Computed values

HSE06 predicts that orthorhombic Mg3Pd2Au4Zn3 in Imm2 (remark: doubtful: the cell and its end members may not have kept one structure) has a formation energy referenced to the I4/mmm phases of MgPd2Zn and MgAu2Zn of 4.983 meV per atom.